Calculated properties

Crystal & Symmetry & Case & Theory & Remark & Result \\
\hline
VZrCN & #166 & on the lattice of VTiCN & r2SCAN & - & density of states N(E) averaged over approximately EF ± 0.2 eV 0.380 states/eV per atom \\
Ag3Sc2Au2Zn & P-4m2 & - & PBEsol & - & density of states N(E) averaged over approximately EF ± 0.2 eV 0.454 states/eV per atom; Voigt–Reuss–Hill shear modulus 38.62 GPa; Young's modulus (Voigt–Reuss–Hill average) 104.4 GPa; stiffness matrix element C11 151.1 GPa; stiffness matrix element C12 88.11 GPa; stiffness matrix element C13 108.1 GPa \\
TiMo2Ru & F-43m & at 9 GPa & PBEsol & doubtful & density of states N(E) averaged over approximately EF ± 0.2 eV 0.562 states/eV per atom \\
TaPd5 & Cmmm & - & GAM & - & density of states N(E) averaged over approximately EF ± 0.2 eV 0.552 states/eV per atom \\
Pt2HfGe2 & #139 & - & WC & - & density of states N(E) averaged over approximately EF ± 0.2 eV 0.486 states/eV per atom \\
AgCuBi & I4mm & - & LDA (VWN) & - & density of states N(E) averaged over approximately EF ± 0.2 eV 0.285 states/eV per atom; average electron speed at the Fermi level 10.76 10⁵ m/s \\
BaMg4Ga2Sn & P4/mmm & - & HSE06 & - & density of states N(E) averaged over approximately EF ± 0.2 eV 0.311 states/eV per atom; Voigt–Reuss–Hill shear modulus 29.23 GPa; Young's modulus (Voigt–Reuss–Hill average) 70.83 GPa; stiffness matrix element C11 75.23 GPa; stiffness matrix element C12 23.67 GPa; stiffness matrix element C13 23.54 GPa \\
Pd3InCu2 & #164 & - & HSEsol+SOC & - & density of states N(E) averaged over approximately EF ± 0.2 eV 0.313 states/eV per atom \\
hexagonal close-packed lutetium & - & +3% biaxial strain in the (11-20) plane & r2SCAN & - & density of states N(E) averaged over approximately EF ± 0.2 eV 1.765 states/eV per atom; average electron speed at the Fermi level 2.816 10⁵ m/s; directionally averaged bare plasma frequency 3.913 eV; product of resistivity and electron mean free path, averaged over directions 10.27 10⁻¹⁶ Ω m²; E_strain 16.04 meV per atom; mean in-plane stress σ∥ (positive = tensile) 2.601 GPa \\
YAu2As2 & #164 & - & LAK & - & density of states N(E) averaged over approximately EF ± 0.2 eV 0.343 states/eV per atom \\
Au2SnGeTe4 & #42 & on the lattice of Ag2SnGeTe4 & r2SCAN & - & density of states N(E) averaged over approximately EF ± 0.2 eV 0.085 states/eV per atom \\
W2Nb & #63 & +2.4% biaxial strain in the (100) plane, other dimensions held & LDA & - & density of states N(E) averaged over approximately EF ± 0.2 eV 0.438 states/eV per atom; E_strain 36.60 meV per atom; mean in-plane stress σ∥ (positive = tensile) 14.57 GPa \\